Task: estimate the HSE06 result for a Ti(B) center in Al₇BN₈ (space group Cm) (ordered phase of the alloy) (remark: this method missed its lab check on levels).
Answer: no-phonon line energy for hole trapping by the defect in charge state 0 3.08 eV, Franck–Condon shift for hole capture at charge 0 0.90 eV, average phonon energy ⟨ħω⟩ for hole trapping at a defect of charge 0 83 meV, HR factor S, lower limit (h⁺ capture, charge state 0) 10.8, ΔEb (classical, nonradiative hole capture, q = 0) 1.32 eV and free-to-bound emission peak (radiative hole capture, initial q = 0) 2.18 eV

Q: What does transition-state theory on HSE06-D3(BJ)//r2SCAN+rVV10 give for the reaction Si-H* + HfCl4 → Si-HfCl3* + HCl (ligand exchange on a hydrogen-ended surface) on 4H-SiC(0001), with one H on each top Si atom (lateral cell area of 0.98 nm²) (remark: not checked against measurements; on the hexagonally stacked one of this polytype's two terraces)?
A: The base-10 logarithm of the rate constant (s⁻¹) at 300 °C, with the adsorbed state as the initial state is -10.1 and the base-10 logarithm of the rate constant (s⁻¹) at 400 °C, with the adsorbed state as the initial state is -6.8.

Q: What does ωB97M-V with measured sublimation enthalpies and rev-vdW-DF2's formation energy of the solid give for the reaction Ir(acac)(CO)2(g) + 2 AlCl3(g) + 2 H2(g) → IrAl(s) + Al(acac)Cl2(g) + 2 CO(g) + 4 HCl(g) (acac: acetylacetonate) (remark: this method missed its lab check)?
A: The ΔH(298 K) of reaction is 0.37 eV.

Q: What does scalar-relativistic Hartree-Fock give for the isolated neutral Zn–Tc diatomic system (lowest state found, referenced to the free atoms) (remark: not checked against measurements)?
A: The interaction energy at a separation of 2.2 Å is 1.808 eV and the interaction energy at a separation of 2.4 Å is 1.095 eV.

Task: estimate the ωB97M-V//ωB97X-D3(BJ) result for the gas-phase dissociation BHMe2⁺ → BMe2⁺ + H (remark: not checked against measurements).
Answer: ΔE of dissociation at 0 K 0.15 eV

Task: estimate the B2GP-PLYP-D3(BJ)//ωB97X-D3(BJ) result for the gas-phase ion-pair formation e⁻ + SnCl3(OSiMe3) → SnCl3⁻ + OSiMe3⁺ (rearranged) + e⁻ (remark: not checked against measurements).
Answer: thermochemical threshold Eth(0 K) 5.76 eV

Q: What does optB88-vdW//rev-vdW-DF2 give for AlH₃Cl(a) → AlH₂Cl(a) + H(a) on RhAl(110)-Al/Rh (remark: the same calculation in rev-vdW-DF2 missed its lab check)?
A: The activation energy from the adsorbed reactant is 0.07 eV.

Task: estimate the ωB97M-V//ωB97X-D3(BJ) result for the gas-phase EI fragmentation pathway SiH₂(PH₃) + e⁻ → SiH(PH₃) + H⁺ + 2e⁻ (remark: not checked against measurements).
Answer: thermochemical threshold Eth(0 K) 16.69 eV